Calculated properties

r2SCAN+rVV10 gives ZnO (wurtzite), Na content 4.17% and B content 4.17% of cation sites (zero pressure, one Zn₄₄Na₂B₂O₄₈ SQS) a density of 5.595 g/cm³, an effective polar phonon frequency (perpendicular to c) of 401 cm-1 and an effective polar phonon frequency (along c) of 390 cm-1.
r2SCAN+rVV10 gives scandium-doped wurtzite AlN (12.5% of cation sites) (zero pressure, one Al₄₂Sc₆N₄₈ SQS) a density of 3.324 g/cm³, an effective polar phonon frequency (perpendicular to c) of 652 cm-1 and an effective polar phonon frequency (along c) of 573 cm-1.
r2SCAN+rVV10 predicts that monoclinic (P21/c) ZrO2 with B on 12.5% of the cation sites and compensating vacancies on 3.12% of the O sites (stress-free, one quasi-random Zr28B4O62 cell) has a density of 5.345 g/cm³ and an effective polar phonon frequency of 370 cm-1.
r2SCAN+rVV10 predicts that tetragonal (P42/nmc) Hf₀.₅Zr₀.₅O₂ co-doped with La on 6.25% and Ti on 3.12% of the cation sites, with compensating vacancies on 1.56% of the O sites (zero pressure, one Zr₁₅Hf₁₄La₂TiO₆₃ SQS) (remark: the tetragonal cell is distorted, and is tetragonal only on average) has a density of 7.953 g/cm³ and an effective polar phonon frequency of 207 cm-1.
rev-vdW-DF2 predicts that solid Al3(OMe)3Cl6 (molecular crystal, sp. gr. P21/c, Z(primitive) = 4) has a density of 1.716 g/cm³, a lattice constant along the unique axis of 13.617 Å and a lowest optical phonon wavenumber at Γ of 21 cm-1.
r2SCAN+rVV10 gives tetragonal (P42/nmc) Hf0.5Zr0.5O2 with Gd on 3.12% of the cation sites, Sc on 3.12% of the cation sites and compensating vacancies on 1.56% of the O sites (stress-free, one quasi-random Hf15Zr15GdScO63 cell) a density of 8.181 g/cm³ and an effective polar phonon frequency of 189 cm-1.
rev-vdW-DF2 predicts that solid C8H12O8Si (SMILES CC(=O)O[Si](OC(C)=O)(OC(C)=O)OC(C)=O) (molecular crystal, sp. gr. P-421c, Z(primitive) = 2) has a density of 1.522 g/cm³, a lattice constant a of 7.181 Å, a lattice constant c of 11.181 Å and a lowest optical phonon wavenumber at Γ of 37 cm-1.
r2SCAN+rVV10 predicts that monoclinic (P21/c) Hf0.5Zr0.5O2 with Fe on 18.8% of the cation sites and compensating vacancies on 4.69% of the O sites (stress-free, one quasi-random Hf13Zr13Fe6O61 cell) (remark: an electronic state is unsure) has a density of 7.327 g/cm³ and an effective polar phonon frequency of 340 cm-1.
rev-vdW-DF2 predicts that solid Ta2(OiPr)8(OMe)2 (molecular crystal, sp. gr. P-1, Z(primitive) = 1) has a density of 1.647 g/cm³ and a lowest optical phonon wavenumber at Γ of 28 cm-1.
rev-vdW-DF2 gives solid Zr(C8H14NO2)2(OtBu)2 (C8H14NO2 has SMILES CC1(C)COC(C(C)(C)[O-])=N1) (ordered representation of a disordered molecular crystal, in space group P21/c, primitive cell containing 4 formula units) a density of 1.251 g/cm³ and a lattice constant along the unique axis of 18.765 Å.
r2SCAN+rVV10 gives Hf₀.₅Zr₀.₅O₂:Ca (Pca2₁, 3.12% cation-site substitution, 1.56% of O sites vacant for charge balance) (zero pressure, one Zr₁₆Hf₁₅CaO₆₃ SQS) a density of 7.989 g/cm³ and an effective polar phonon frequency of 304 cm-1.
r2SCAN+rVV10 predicts that polar orthorhombic (Pca21) HfO2 ((001) film at -3% biaxial strain) has a density of 10.997 g/cm³ and an effective polar phonon frequency of 339 cm-1.
GGA-PBEsol gives a random distribution of Al on the Hf sublattice of tetragonal Al-Hf compound Al₃Hf (No. 139) (D0₂₂ structure, 6.2 defects per 100 lattice sites, i.e. 25% of the Hf sublattice) a density of 5.46 g/cm³ and a volume change from the perfect crystal with as many sites (uncertain by 0.5 points or more) of -0.6 %.
r2SCAN+rVV10 predicts that Hf₀.₅Zr₀.₅O₂ in the monoclinic P21/c phase with cation-site fractions of 6.25% Gd and 3.12% Ce and a compensating O-site vacancy fraction of 1.56% (zero pressure, one Zr₁₅Hf₁₄Gd₂CeO₆₃ SQS) has a density of 7.798 g/cm³ and an effective polar phonon frequency of 337 cm-1.
r2SCAN+rVV10 predicts that Hf₀.₅Zr₀.₅O₂ in the monoclinic P21/c phase with cation-site fractions of 12.5% La and 6.25% Ce and a compensating O-site vacancy fraction of 3.12% (zero pressure, one Hf₁₃Zr₁₃La₄Ce₂O₆₂ SQS) has a density of 7.593 g/cm³ and an effective polar phonon frequency of 310 cm-1.
GGA-PBEsol predicts that randomly placed P atoms on Ir sites in Ir (Fm-3m) (2.9 per 100 lattice sites) has a density of 22.1 g/cm³ and a volume change from the perfect crystal with as many sites (uncertain by 0.5 points or more) of -0.1 %.